First-principles data

Compound  Space group  System  Functional  Calculated band gap Eg [eV]
ordered Hf0.5Zr0.5Cl3  #149  at 6 GPa  PBE+D3(BJ)  0.00